Si(100)-(2×1), with one Cl on each dimer atom, one impact of a neutral 25 eV Ar atom, incident along the normal, aimed at a point 0.1 Å from the highest Si atom, on a line that passes 0.75 Å from Cl 1.9 Å above the top and 0.10 Å from Si at the top, slab at 0 K by r²SCAN+rVV10 on r²SCAN geometries (remark: not checked against measurements; a longer run might end differently; one trajectory, not a mean; too near zero to tell its sign) => lasting energy change (of the relaxed slab and whatever left it, at rest, over the untouched slab and the free projectile) -0.02 eV